Calculated properties

chlorinated m-HfO2(-111) (2.3 terminal Cl/nm², 6.9 bridging Cl/nm²), reaction Cl* + RuO4 → RuO4Cl* (bound by one of its O in the place of that Cl), A = 1.31 nm² per cell | optB88-vdW//r2SCAN+rVV10 (remark: r2SCAN+rVV10 missed its lab check on barriers; includes the strain of a crowded layer) | activation barrier (from the adsorbed state) 1.11 eV | transition-state energy (relative to the separated reactants) 0.72 eV